Simulation summary

r2SCAN meta-GGA run on vanadium nickel hydride (V2NiH6) (Immm) finished: bulk modulus = 136 GPa
r2SCAN meta-GGA run on rubidium radium arsenide (RbRaAs) (Pnma) finished: bulk modulus = 19 GPa